the reaction CH3CH(CH3)OH* → CH3CH(CH3)O* + H* on Mo(110) precovered with 10.7 CO per nm², 1.12 nm² cell
functional: optB88-vdW//rev-vdW-DF2
remark: the same calculation in rev-vdW-DF2 missed its lab check on clean surfaces' barriers
energy barrier for the surface reaction from the adsorbed initial state: 1.01 eV
transition-state energy relative to the gas-phase reactant: 0.65 eV

reaction Rh(MeCp)(chd)* → Rh(cyclo[C(CH2)CHCHCHCH])(chd)* + H* on Rh(211) precovered with 7.3 CO per nm², 1.78 nm² cell, chd: 1,3-cyclohexadiene
functional: rev-vdW-DF2
remark: this method missed its lab check on clean surfaces' barriers; the barrier may be too high, as the path starts above the reactants' lowest state
energy barrier for the surface reaction from the adsorbed initial state: 0.35 eV
transition-state energy relative to the gas-phase reactant: -2.04 eV
TS energy shift, covered minus clean surface, gas-referenced: 0.64 eV

bond scission in (CH3)2NNH2* to give N(CH3)2* and NH2* on Ru(0001) with a pre-existing NH adlayer of density 9.8 nm⁻², 1.02 nm² cell
functional: optB88-vdW//rev-vdW-DF2
remark: the same calculation in rev-vdW-DF2 missed its lab check on clean surfaces' barriers; the layer rearranges into a higher form than its reference, and a lower one may exist
energy barrier for the surface reaction from the adsorbed initial state: 0.69 eV

reaction Hf(N(CH3)2)3(NH3)* → Hf(N(CH3)2)3(NH2)* + H* on Hf/N-terminated HfN(100)
functional: r2SCAN+rVV10//rev-vdW-DF2
remark: the same calculation in rev-vdW-DF2 missed its lab check; the barrier may be too low, as DFT didn't follow the whole path
energy barrier for the surface reaction from the adsorbed initial state: 0.22 eV

IrH(PF$_3$)$_4$(a) → Ir(PF$_3$)$_4$(a) + H(a) on the Ir(111) surface with a preadsorbed phosphorus density of 5.0 atoms/nm², periodic surface cell of 1.61 square nanometres
functional: rev-vdW-DF2
remark: this method missed its lab check on clean surfaces' barriers
energy barrier for the surface reaction from the adsorbed initial state: 1.39 eV
reverse activation energy relative to the separately adsorbed products: 1.81 eV
transition-state energy relative to the gas-phase reactant: 0.83 eV

the reaction SiH3Cl* → SiH2Cl* + H* on Si-terminated CoSi2(111) precovered with 3.4 acac per nm², 1.49 nm² cell, acac: acetylacetonate
functional: r2SCAN+rVV10//rev-vdW-DF2
remark: the same calculation in rev-vdW-DF2 missed its lab check on clean surfaces' barriers; the layer has a lower arrangement that the search missed; a lower path, on which other bonds change too, may exist; a lower path may have been missed; DFT didn't follow the whole path
energy barrier for the surface reaction from the adsorbed initial state: 1.07 eV
transition-state energy relative to the gas-phase reactant: 0.82 eV

reaction Al(iPr-amd)(CH3)2* → Al(iPr-amd)(CH3)* + CH3* on Al-terminated Ni2Al3(10-11), iPr-amd: N,N'-diisopropylacetamidinate
functional: r2SCAN+rVV10//rev-vdW-DF2
remark: the same calculation in rev-vdW-DF2 missed its lab check; the barrier may be too low, as DFT didn't follow the whole path; the barrier may be far too high, as the path may not begin at the reactant's lowest pose
energy barrier for the surface reaction from the adsorbed initial state: 0.69 eV
transition-state energy relative to the gas-phase reactant: -1.17 eV

the reaction Al(iPr-amd)Cl* → AlCl* + iPr-amd* on Al/Cu-terminated η2-CuAl(001) (axes b < c < a), iPr-amd: N,N'-diisopropylacetamidinate
functional: RPBE//rev-vdW-DF2
remark: DFT didn't follow the whole path
energy barrier for the surface reaction from the adsorbed initial state: 1.16 eV